First-principles data

HSE06 on r2SCAN geometries gives a Zn atom (bonded to 4 O at 1.96 to 2.09 Å) in low-density amorphous structure of InGaZnO4 at 5.53 grams per cubic centimetre (defect-free, melt-quenched sample 7) (remark: such values missed their lab check; a learned potential made the glass) a C_Q(⁶⁷Zn) of -27.3 MHz.
HSE06 predicts that Hg on Si's site in alpha-quartz SiO2 [P3221] (net spin 1 μB at charge -1 and 0 μB at charge -2, in a metastable form at charge -2) (remark: such values missed their lab check) has a 0 K emission peak width (FWHM) for capture of a CBM electron by the -1 charge state of 0.55 eV and a spectral width of the emission at T = 0 K (h⁺ capture, initial q = -2) of 0.56 eV.